DFT results

r²SCAN+SOC run on Cu3Sn(100) surface (I4/mmm), 3.8 Å film finished: surface energy = 1.06 J/m²
DFT-r2SCAN run on ScAsSe(001) surface (Pnma), 13.6 Å film finished: surface energy = 0.66 J/m²
MACE-MPA-0 (machine-learned potential) run on FeIr2Ni8(110) surface (C2/m), 6.8 Å film finished: surface energy = 2.64 J/m²
DFT-PBEsol run on TiIr4Al5(110) surface (P4/mmm), 4.2 Å film finished: surface energy = 2.27 J/m²
DFT-r2SCAN run on CsKS(100) surface (P4/nmm), 7.6 Å film finished: surface energy = 0.30 J/m²
HSE03 run on PdNiSn4(010) surface (P2_1/c), 10.4 Å film (remark: doubtful: it includes the strain energy of another functional's geometry) finished: surface energy = 0.66 J/m²
AM05 run on Mg3MoN4(100) surface (C2/m), 9.0 Å film (remark: doubtful: it includes the strain energy of another functional's geometry) finished: surface energy = 0.66 J/m²
DFT-HSE06 run on YIr4Ge6(100) surface (I-42m), 9.9 Å film (remark: doubtful: it includes the strain energy of another functional's geometry) finished: surface energy = 1.94 J/m²